DFT results

harmonic transition-state theory on r2SCAN+rVV10//rev-vdW-DF2 run on surface reaction N2H4* → NH2NH* + H* over Ru(0001) in the presence of 2.5 adsorbed acac groups per nm², 1.59 nm² cell, acac: acetylacetonate (remark: the same calculation in rev-vdW-DF2 missed its lab check on clean surfaces' barriers; the barrier may be too high, as the path starts above the reactants' lowest state; any barrier to entering the layer is left out) finished: log10 of the unblocked reaction probability per gas-surface encounter at 300 °C (no blocking by the layer) = 0.0